Calculated properties

Formula; Case; Method; Closest bonding distance of adsorbate C to surface Hf [Å]; Closest bonding distance of adsorbate Cl to surface Hf [Å]; Closest bonding distance of adsorbate Al to surface O [Å]; Largest change in Al–Cl bond distance upon adsorption [Å]; Largest change in Al–C bond distance upon adsorption [Å]
AlMe2Cl adsorbed on bare monoclinic HfO2(-111); coverage 0.76 per nm², intact; r2SCAN+rVV10; 2.81; 2.68; 1.76; 0.191; 0.075